{"formula": "FePt₄PdP", "sg": "P4/mmm", "case": "neutral vacant Pd site (Va_Pd), 28 atoms per supercell, pure elements as reference", "xc": "PBEsol", "remark": "not the ground state", "defect formation enthalpy ΔH_f [eV]": 1.6}
{"formula": "Rb₂KNbO₄", "sg": "I4̄2m", "case": "neutral interstitial H (Hᵢ), 32 atoms per supercell, pure elements as reference", "xc": "r2SCAN", "defect formation enthalpy ΔH_f [eV]": 1.5}
{"formula": "Ti₂Al₅", "sg": "P1̄", "case": "neutral vacant Al site (Va_Al) (site 1 of 3), 28-atom simulation cell, Al-rich chemical potentials", "xc": "BEEF-vdW", "remark": "doubtful: it includes the strain energy of another functional's geometry", "defect formation enthalpy ΔH_f [eV]": 1.7}
{"formula": "Ru2CuO6", "sg": "P42/mnm", "case": "neutral Cu vacancy, 36-atom cell, from the pure elements", "xc": "GAM", "remark": "doubtful: it includes the strain energy of another functional's geometry", "defect formation enthalpy ΔH_f [eV]": 1.6}
{"formula": "MgMnHfSe₄", "sg": "Imma", "case": "neutral vacant Hf site (Va_Hf), 28 atoms per supercell, pure elements as reference", "xc": "r2SCAN", "remark": "doubtful: it includes the strain energy of another functional's geometry", "defect formation enthalpy ΔH_f [eV]": 6.6}
{"formula": "SiSn", "sg": "Pmm2", "case": "neutral Si vacancy (site 6 of 6), 24-atom cell, Si-rich", "xc": "r²SCAN+rVV10", "defect formation enthalpy ΔH_f [eV]": 3.0}
{"formula": "KH3Cu2S2O10", "sg": "C2/m", "case": "neutral Cu vacancy, 36-atom cell, from the pure elements", "xc": "r²SCAN+D4", "remark": "doubtful: it includes the strain energy of another functional's geometry", "defect formation enthalpy ΔH_f [eV]": 3.4}
{"formula": "TiNi₅Cu₂", "sg": "I4/mmm", "case": "neutral vacant Cu site (Va_Cu), 32 atoms per supercell, pure elements as reference", "xc": "PET-OMat-S (machine-learned potential)", "defect formation enthalpy ΔH_f [eV]": 1.5}
{"formula": "V3Co13", "sg": "Amm2", "case": "neutral Co vacancy (site 6 of 7), 32-atom cell, V-rich", "xc": "PBEsol", "remark": "doubtful", "defect formation enthalpy ΔH_f [eV]": 2.0}
{"formula": "BaSn₂O₃", "sg": "C2", "case": "neutral native Sn interstitial (Snᵢ), 36 atoms per supercell, pure elements as reference", "xc": "HSE06", "remark": "doubtful: it includes the strain energy of another functional's geometry", "defect formation enthalpy ΔH_f [eV]": 3.1}
{"formula": "Tl2ZnSiTe4", "sg": "I-42m", "case": "neutral Zn vacancy, 32-atom cell, from the pure elements", "xc": "MACE-MPA-0 (machine-learned potential)", "defect formation enthalpy ΔH_f [eV]": 1.6}
{"formula": "Ta3Nb2Au", "sg": "P4/mmm", "case": "neutral He interstitial, 24-atom cell, from the pure elements", "xc": "HSE06", "remark": "doubtful: it includes the strain energy of another functional's geometry", "defect formation enthalpy ΔH_f [eV]": 3.1}
{"formula": "Co₃NiO₈", "sg": "R3̄m", "case": "neutral vacant O site (Va_O) (next to 2 Co and 1 Ni), 24 atoms per supercell, pure elements as reference", "xc": "r²SCAN+rVV10", "remark": "doubtful: the cells may differ in a second way, such as a distortion that only some of them made, so their differences needn't come from the stated change", "defect formation enthalpy ΔH_f [eV]": 1.9}
{"formula": "Ti₂TaNi₂Al₅", "sg": "P4/mbm", "case": "neutral Ta antisite on the Ni site (Ta_Ni), 40 atoms per supercell, pure elements as reference", "xc": "r²SCAN+rVV10", "defect formation enthalpy ΔH_f [eV]": 2.9}
{"formula": "MnCrAlO4", "sg": "Imma", "case": "neutral Al vacancy, 28-atom cell, from the pure elements", "xc": "r²SCAN+rVV10", "defect formation enthalpy ΔH_f [eV]": 8.5}
{"formula": "Cs2Pt3Te4", "sg": "Fmmm", "case": "neutral O interstitial, 36-atom cell, from the pure elements", "xc": "MACE-MPA-0 (machine-learned potential)", "defect formation enthalpy ΔH_f [eV]": -1.0}
{"formula": "TiNbMoGa", "sg": "P4mm", "case": "neutral Ti-on-Nb antisite, 32-atom cell, from the pure elements", "xc": "r²SCAN+SOC", "remark": "doubtful: it includes the strain energy of another functional's geometry", "defect formation enthalpy ΔH_f [eV]": -0.3}
{"formula": "Fe₆BGe₂", "sg": "P6̄2m", "case": "neutral Fe antisite on the Ge site (Fe_Ge), 27 atoms per supercell, pure elements as reference", "xc": "vdW-DF-cx", "remark": "doubtful: it includes the strain energy of another functional's geometry", "defect formation enthalpy ΔH_f [eV]": 1.2}
{"formula": "Sr₃La₃Si₄", "sg": "C2", "case": "neutral vacant Si site (Va_Si) (site 2 of 3), 30 atoms per supercell, pure elements as reference", "xc": "PBEsol", "defect formation enthalpy ΔH_f [eV]": 2.0}
{"formula": "NbCoAl5", "sg": "P4/mmm", "case": "neutral Nb vacancy, 28-atom cell, from the pure elements", "xc": "PBEsol", "remark": "doubtful", "defect formation enthalpy ΔH_f [eV]": 0.6}
{"formula": "YSc₅S₆", "sg": "C2/m", "case": "neutral interstitial N (Nᵢ), 36 atoms per supercell, pure elements as reference", "xc": "vdW-DF3-opt1", "remark": "doubtful: it includes the strain energy of another functional's geometry", "defect formation enthalpy ΔH_f [eV]": -0.2}
{"formula": "PuWC₂", "sg": "Pnma", "case": "neutral vacant Pu site (Va_Pu), 32 atoms per supercell, pure elements as reference", "xc": "LDA", "remark": "doubtful: it includes the strain energy of another functional's geometry", "defect formation enthalpy ΔH_f [eV]": 6.2}
{"formula": "PdCr2Te4", "sg": "I41/amd", "case": "neutral Cr vacancy, 28-atom cell, from the pure elements", "xc": "HSE06", "remark": "doubtful: it includes the strain energy of another functional's geometry", "defect formation enthalpy ΔH_f [eV]": 2.7}
{"formula": "Mo₂CrIr₅", "sg": "Amm2", "case": "neutral interstitial C (Cᵢ), 32 atoms per supercell, pure elements as reference", "xc": "r2SCAN", "defect formation enthalpy ΔH_f [eV]": 1.6}
{"formula": "C₂BiO₃", "sg": "C2/m", "case": "neutral vacant C site (Va_C), 36 atoms per supercell, pure elements as reference", "xc": "r²SCAN+rVV10", "remark": "doubtful: it includes the strain energy of another functional's geometry", "defect formation enthalpy ΔH_f [eV]": 0.7}
{"formula": "SrLaIr₄Ge₄", "sg": "P4/mmm", "case": "neutral vacant Ge site (Va_Ge) (site 1 of 2), 30 atoms per supercell, pure elements as reference", "xc": "vdW-DF2", "remark": "doubtful: it includes the strain energy of another functional's geometry", "defect formation enthalpy ΔH_f [eV]": 0.7}
{"formula": "LuH₂Br", "case": "neutral vacant H site (Va_H) (10-fold site) in a sheet, 32 atoms per supercell, pure elements as reference", "xc": "HSE06", "remark": "doubtful: it includes the strain energy of another functional's geometry", "defect formation enthalpy ΔH_f [eV]": 1.2}
{"formula": "Ca₂CoNi₃P₄", "sg": "P4̄m2", "case": "neutral vacant Co site (Va_Co), 40 atoms per supercell, pure elements as reference", "xc": "r2SCAN", "defect formation enthalpy ΔH_f [eV]": 0.9}
{"formula": "Y₃CuO", "sg": "Cmcm", "case": "neutral vacant Cu site (Va_Cu), 30 atoms per supercell, pure elements as reference", "xc": "HSE06", "remark": "doubtful: it includes the strain energy of another functional's geometry", "defect formation enthalpy ΔH_f [eV]": 1.2}
{"formula": "Co₃Ni", "sg": "P6₃/mmc", "case": "neutral vacant Ni site (Va_Ni), 24-atom simulation cell, Co-rich chemical potentials", "xc": "vdW-DF2", "remark": "doubtful: it includes the strain energy of another functional's geometry", "defect formation enthalpy ΔH_f [eV]": 1.0}
{"formula": "TiTa₂Mo₃", "sg": "P4/mmm", "case": "neutral vacant Ta site (Va_Ta), 24 atoms per supercell, pure elements as reference", "xc": "LAK", "remark": "doubtful: it includes the strain energy of another functional's geometry", "defect formation enthalpy ΔH_f [eV]": 4.0}
{"formula": "ScZn₂SbO₆", "sg": "R3", "case": "neutral vacant Zn site (Va_Zn) (site 2 of 2), 40 atoms per supercell, pure elements as reference", "xc": "HSE06", "remark": "doubtful: it includes the strain energy of another functional's geometry", "defect formation enthalpy ΔH_f [eV]": 7.2}